With DFT-PBEsol, we obtain for Fe2AlO4 spinel (biaxially strained by +0.75% in the (111) plane) a net magnetization of 1.29 μ_B/atom.

With DFT-r2SCAN, we obtain for L12 NiPt3 (Pm-3m) a net magnetization of 0.46 μ_B/atom.

With optB86b-vdW, we obtain for VMoSe3S (P3m1) (in the WMoSe3S lattice) a net magnetization of 0.14 μ_B/atom.

With DFT-PBE, we obtain for Heusler MnNi2Ge a net magnetization of 0.95 μ_B/atom.